Calculated properties

- an O vacancy with added H near the interface of orthorhombic Hf0.5Zr0.5O2(100) on amorphous SiO2, 1.8 Å into the orthorhombic Hf0.5Zr0.5O2 from interface 2: HISS (remark: one site in one model; the same calculation in HSE06 missed its lab check) CTL (+1/-1) relative to the o-Hf$_{0.5}$Zr$_{0.5}$O$_{2}$ VBM 5.60 eV